{"formula": "Cu", "sg": "Fm-3m, No. 225", "case": "solute element Pb at the (111)-oriented free surface, Pb adatom at an hcp hollow site on the terrace, unreconstructed vicinal (557) surface, A-type steps, terrace width 12.4 Å, one Pb per 7.6 Å of step length", "xc": "DFT (PBEsol)", "remark": "not checked against measurements; on a coarse k-mesh", "energy relative to the most stable adatom site on the terrace [eV]": 0.00}